According to detailed balance with unit sticking on optB88-vdW//rev-vdW-DF2, C2H2 adsorbed on Hf/N-terminated HfN(100) (remark: the same calculation in rev-vdW-DF2 missed its lab check on binding energies; the program warned about an electronic state) has a desorption rate constant at 200 °C, log10(k/s⁻¹) of -4.2, a desorption rate constant at 300 °C, log10(k/s⁻¹) of -0.6 and a desorption rate constant at 400 °C, log10(k/s⁻¹) of 1.9.

At the PBEsol ΔSCF on r2SCAN+rVV10 geometries level, a Hf atom (in C4H13HfN2; bonded to H and 2 N, and to 2 O of the surface) of the adsorbed product of the step O-Hf(NMe2)3* → O-HfH(NMe2)2* + MeN=CH2 (earlier: Hf(NMe2)4 binds at O-H and loses NMe2 as HNMe2) on hydroxylated monoclinic HfO2(-111), with 2.3 terminal OH and 2.3 bridging OH per nm² (coverage 0.76 per nm²) (remark: its lab check passed, but had no case like this; the product may have lower forms; less sure for a transition metal in a compound) shows a Hf 4f7/2 CLS relative to the substrate component of -0.71 eV.

According to r2SCAN+rVV10, a slab model of the monoclinic ZrO2 (110) surface (P21/c, free-standing, 8 cation layers) (with 1 H2O taken up on each face per 39 Å² cell) (remark: not checked against measurements) has a relative energy ΔE taking the bulk m-phase (P21/c) and isolated H2O at 0 K as zero of 274.0 meV per cation.

At the CCSD(T)//ωB97X-D3(BJ) level, the GeO + H⁺ + 2e⁻ channel in the electron ionization of gas-phase Ge(O)H (remark: not checked against measurements) shows a thermochemical threshold at 0 K of 14.17 eV.

At the B2GP-PLYP-D3(BJ)//ωB97X-D3(BJ) level, the gas-phase dissociation BCl(NMe3) → B(NMe3) + Cl (remark: not checked against measurements) shows a BDE(0 K) of 4.78 eV.

At the RPBE level, the Pd3Si-terminated Fe2P-type Pd2Si(0001) / 7.4 Cl atoms per nm² / Pd3Si2-terminated Fe2P-type Pd2Si(0001) junction (listed from the bottom up, close-packed rows parallel, the two leads aligned) (remark: the same calculation in r2SCAN missed its lab check; an idealized interface; the parted faces rebuild; a small or negative work is unsure) shows a work of separation for the easiest cleavage plane of 0.09 J/m2.

According to harmonic transition-state theory on RPBE//rev-vdW-DF2, the reaction Si2H6* → SiH3SiH2* + H* on Mo(110) precovered with 4.5 N(CH3)2 per nm² (1.12 nm² cell) (remark: it may split as it lands; the saddle is mainly another motion than the bond's breaking; the reactant is unbound in this method, so this means little) has a log10(kf/s⁻¹) at 200 °C of -6.3, a log10(kf/s⁻¹) at 300 °C of -3.3 and a log10(kf/s⁻¹) at 400 °C of -1.2.

At the r2SCAN+rVV10 level, wurtzite Al0.67Sc0.33N with As on 2.08% of the anion sites (stress-free, one quasi-random Al32Sc16N47As cell) (remark: the same calculation in HSE06 missed its lab check) shows a theoretical VBM–CBM gap (counting any defect levels) of 2.93 eV.